[rev-vdW-DF2] SiClF2 adsorbed on Si/Ti-terminated Ti5Si3(0001) (remark: the program warned about an electronic state): closest Si(ads)–Ti(surf) contact = 2.65 angstrom, closest F(ads)–Ti(surf) contact = 2.29 angstrom, closest Cl(ads)–Ti(surf) contact = 2.61 angstrom, longest fluorine-silicon bond length in the adsorbate = 1.68 angstrom, adsorbate Si–Cl bond length = 2.17 angstrom